Simulation summary

SnZr2Se3Te3 (P3m1, no. 156) by rVV10 => ρ 5.744 g/cc, ⟨dNN⟩ 2.842 Å, unit-cell edge length a 3.956 Å, unit cell dimension c 19.65 Å, mean Sn-site bond distance (CN = 6) 2.968 Å
TiSc2N3 (Immm, no. 71) by r2SCAN => ρ 4.683 g/cc, ⟨dNN⟩ 2.171 Å, unit-cell edge length a 3.100 Å, lattice constant b 4.401 Å, unit cell dimension c 9.346 Å, mean Ti-site bond distance (CN = 6) 2.163 Å
Ni2Pt3Ru (P3m1, no. 156) by r2SCAN => ρ 16.14 g/cc, ⟨dNN⟩ 2.592 Å, unit-cell edge length a 2.711 Å, unit cell dimension c 12.99 Å, mean Pt-site bond distance (CN = 12) 2.730 Å
Al4Au4ZrHf3 (Imm2, no. 44) by r2SCAN => ρ 11.63 g/cc, unit-cell edge length a 4.416 Å, lattice constant b 12.86 Å, unit cell dimension c 7.656 Å, average distance between Zr and its 14 nearest neighbours 3.054 Å, average distance between Hf and its 14 nearest neighbours 3.040 Å
AlNiTa (Imma, no. 74) by r2SCAN => ρ 10.68 g/cc, ⟨dNN⟩ 2.571 Å, unit-cell edge length a 4.851 Å, lattice constant b 4.992 Å, unit cell dimension c 6.847 Å, mean Ni-site bond distance (CN = 6) 2.436 Å
Ta2TiSb (Ama2, no. 40) by r2SCAN => ρ 12.22 g/cc, ⟨dNN⟩ 2.686 Å, unit-cell edge length a 5.284 Å, lattice constant b 7.377 Å, unit cell dimension c 7.410 Å, mean Ta-site bond distance (CN = 14) 3.047 Å
Mg6SeO5 (P31m, no. 157) by r2SCAN => ρ 3.127 g/cc, ⟨dNN⟩ 2.014 Å, unit-cell edge length a 5.903 Å, unit cell dimension c 5.362 Å, average distance between Se and its 4 nearest neighbours 2.525 Å, average distance between O and its 4 nearest neighbours 1.999 Å
AlSc2F9 (P-3m1, no. 164) by r2SCAN => ρ 2.719 g/cc, ⟨dNN⟩ 1.888 Å, unit-cell edge length a 5.485 Å, unit cell dimension c 6.750 Å, average distance between Al and its 6 nearest neighbours 1.808 Å, average distance between Sc and its 6 nearest neighbours 2.011 Å
Ga4AlAs5 (R3m, no. 160) by r2SCAN => ρ 4.961 g/cc, ⟨dNN⟩ 2.454 Å, unit-cell edge length a 4.009 Å, unit cell dimension c 49.09 Å, mean Al-site bond distance (CN = 4) 2.454 Å
NiWF6 (R-3) by HSE06 => ρ 5.419 g/cc, ⟨dNN⟩ 1.970 Å, unit-cell edge length a 5.196 Å, unit cell dimension c 14.02 Å, mean W-site bond distance (CN = 6) 1.964 Å
HfScS (P4/nmm, no. 129) by r2SCAN => ρ 7.171 g/cc, ⟨dNN⟩ 2.568 Å, unit-cell edge length a 3.622 Å, unit cell dimension c 9.022 Å, mean radius of the first coordination shell around the hafnium site 2.563 Å
pyrochlore V2Lu2O7, uniaxial strain ∥ [110]: -1.2% by r2SCAN => ρ 7.756 g/cc, ⟨dNN⟩ 1.980 Å, shortest V nearest-neighbour distance 1.909 Å, longest V–neighbour distance in the first coordination sphere 1.941 Å, average transverse strain 0.389 %